compound	functional	remark	harmonic free energy of adsorption at 10 Pa (200 °C) [eV]	harmonic free energy of adsorption at 10 Pa (300 °C) [eV]	harmonic free energy of adsorption at 10 Pa (400 °C) [eV]
HF adsorbed on the Co (0001) facet	RPBE//rev-vdW-DF2	the same calculation in rev-vdW-DF2 missed its lab check on binding energies	0.83	1.01	1.19
AlH3 adsorbed on Al-terminated θ-CuAl2(001)	r2SCAN+rVV10//rev-vdW-DF2	the same calculation in rev-vdW-DF2 missed its lab check on binding energies	-0.96	-0.70	-0.45
CoI2(ads) on CoAl(110) with Al/Co termination	rev-vdW-DF2	this method missed its lab check on binding energies	-2.68	-2.40	-2.13
CH3NH2 on Ni-terminated δ-Ni2Si(100), axes b < a < c	RPBE//rev-vdW-DF2	the same calculation in rev-vdW-DF2 missed its lab check on binding energies	0.38	0.62	0.86
ring fragment cyclo[C(C(CH2)(CH3))CHCHC(CH3)CHCH] adsorbed on the Ru(0001) facet	optB88-vdW//rev-vdW-DF2	the same calculation in rev-vdW-DF2 missed its lab check on binding energies	-2.12	-1.79	-1.46
Al(C2H5)2I(ads) on Al3Sc(111) with Al/Sc termination	RPBE//rev-vdW-DF2	the same calculation in rev-vdW-DF2 missed its lab check on binding energies; an adsorbate has partly split; some starts fell apart, so it may be short-lived	0.71	0.99	1.27
SiF2/CoSi2(111) (Si-terminated)	rev-vdW-DF2	this method missed its lab check on binding energies	-0.71	-0.46	-0.20
HCN(ads) on Ti5Si3(0001) with Si/Ti termination	optB88-vdW//rev-vdW-DF2	the same calculation in rev-vdW-DF2 missed its lab check on binding energies; its magnetic state may differ from rev-vdW-DF2's; the program warned about an electronic state	-2.78	-2.51	-2.25
Al(CH3)Cl2 adsorbed on Al/Ni-terminated NiAl(110)	optB88-vdW//rev-vdW-DF2	the same calculation in rev-vdW-DF2 missed its lab check on binding energies	-0.28	-0.01	0.24
ZnCl2 adsorbed on the Ir (111) facet	r2SCAN+rVV10//rev-vdW-DF2	the same calculation in rev-vdW-DF2 missed its lab check on binding energies	-1.01	-0.78	-0.54
TiCpCl3 adsorbed on Si-terminated TiSi(210) (axes b < c < a)	optB88-vdW//rev-vdW-DF2	the same calculation in rev-vdW-DF2 missed its lab check on binding energies	-0.72	-0.43	-0.15
SiBr2 adsorbed on Si-terminated hexagonal MoSi2(10-11)	optB88-vdW//rev-vdW-DF2	the same calculation in rev-vdW-DF2 missed its lab check on binding energies; some starts fell apart, so it may be short-lived	-1.08	-0.82	-0.56
HN(CH3)2/Mo5Si3(110) (Si-terminated)	r2SCAN+rVV10//rev-vdW-DF2	the same calculation in rev-vdW-DF2 missed its lab check on binding energies	0.15	0.41	0.67
AlH2I adsorbed on Mo(110)	r2SCAN+rVV10//rev-vdW-DF2	the same calculation in rev-vdW-DF2 missed its lab check on binding energies; a bond is so stretched that an adsorbate may be little more than its pieces	-2.83	-2.58	-2.33
CH2C(NH2)NH2(ads) on NiSi(111) with Ni/Si termination	optB88-vdW//rev-vdW-DF2	the same calculation in rev-vdW-DF2 missed its lab check on binding energies	-0.77	-0.48	-0.20
Ta(CH3)3Cl2/Al3Ta(110) (Al-terminated)	rev-vdW-DF2	this method missed its lab check on binding energies; an adsorbed state has a lower form, perhaps behind a barrier	0.71	0.96	1.22
C2H6 adsorbed on the Rh (211) facet	rev-vdW-DF2	this method missed its lab check on binding energies	0.60	0.80	1.00
Al(C2H5)2I adsorbed on Al-terminated Al3Ti(110)	optB88-vdW//rev-vdW-DF2	the same calculation in rev-vdW-DF2 missed its lab check on binding energies; some starts fell apart, so it may be short-lived	0.00	0.28	0.56
CO2 adsorbed on Mo/N-terminated β-Mo2N(001)	rev-vdW-DF2	this method missed its lab check on binding energies	-0.73	-0.48	-0.23
N2O adsorbed on the Ni (111) facet	r2SCAN+rVV10//rev-vdW-DF2	the same calculation in rev-vdW-DF2 missed its lab check on binding energies	0.22	0.47	0.72
cyclo[CHCHCHCHCHCHCHCH] adsorbed on Cu(111)	optB88-vdW//rev-vdW-DF2	the same calculation in rev-vdW-DF2 missed its lab check on binding energies	-0.38	-0.11	0.16
cyclo[CH(SiCl3)CHCHCHCH] adsorbed on Si-terminated C49-TiSi2(021) (axes a < c < b)	optB88-vdW//rev-vdW-DF2	the same calculation in rev-vdW-DF2 missed its lab check on binding energies	0.25	0.56	0.86
N2 adsorbed at the Si-terminated (011) face of MnP-structured RhSi, with axes b < a < c	optB88-vdW//rev-vdW-DF2	the same calculation in rev-vdW-DF2 missed its lab check on binding energies	0.72	0.88	1.05
cyclo[CH(SiCl3)CHCHCHCH] adsorbate on IrSi(011) with Si termination (axes b < a < c)	optB88-vdW//rev-vdW-DF2	the same calculation in rev-vdW-DF2 missed its lab check on binding energies	-0.19	0.12	0.43